Computed values

| Compound | Space group | Theory | Result |
|---|---|---|---|
| ScNiSi2 | Cmcm | r2SCAN | Ni–Si nearest-neighbor distance 2.19 Å; Sc–Si nearest-neighbor distance 2.85 Å |
| Ag(NO3)2 | C2/c | r²SCAN+rVV10 shifted to the HSE06 gap | calculated energy difference ΔE (absorption onset minus band gap) 0.00 eV; direct optical absorption onset E_onset at 10 μm⁻¹ 1.75 eV; coefficient of direct absorption for 589 nm light 64 per μm; η_max of an ideal 0.5 μm thick solar cell (direct transitions only) 31.5 % |
| Zn3Ga2Cr12Se24 | I-4m2 | r2SCAN | V_zz(Ga) -2.25 ×10²¹ V/m²; asymmetry parameter η of the Ga EFG tensor 0.84; Ga NQCC (absolute value) 9.29 MHz; frequency of the uppermost Ga NQR line 5.16 MHz |
| Sr2CuTeS5 | Cmc21 | r2SCAN | magnetic moment 0.00 μ_B/atom |
| skutterudite CoSb3 | - | r²SCAN+SOC | spin-orbit-induced spin splitting in the valence band 0.00 meV; valence-band spin-splitting coefficient α 0.00 eV Å; spin-splitting energy ΔE (CB) 0.00 meV; SOC-induced spin-splitting parameter α (conduction band) 0.00 eV Å |
| ZrSe2IBr | P-1 | r²SCAN+rVV10 | V_zz(Zr) 1.79 ×10²¹ V/m²; asymmetry parameter η of the Zr EFG tensor 0.89; Zr NQCC (absolute value) 7.63 MHz; frequency of the uppermost Zr NQR line 2.05 MHz; V_zz(I) -28.4 ×10²¹ V/m²; asymmetry parameter η of the I EFG tensor 0.63 |
| Cs3Na(CO3)2 | P-3m1 | r2SCAN | energy separation ΔE to the next valence band 0.04 eV |
| pyrite-type RhTe2 | - | r2SCAN | ε_2^inter(3 eV) 19; ε_2^inter(5 eV) 5.0 |
| SrAu3Si | I4mm | r2SCAN | C11 137 GPa; C12 47.9 GPa; C13 83.2 GPa; C33 118 GPa; C44 18.5 GPa; C66 13.6 GPa |
| BaGa2Si2O8 | P21/c | r2SCAN | effective mass of electrons at an angle of 21° to the crystallographic c axis 0.46 mₑ; electron effective mass along b 0.47 mₑ; m_n* at 21° to the bc-plane normal 0.49 mₑ |
| Co7Pd | P-6m2 | r2SCAN | magnetization 1.69 T; DOS spin polarization at E_F -69 % |
| RbNpO2(CO3) | Pmn21 | HSE06 | calculated electronic band gap 3.97 eV |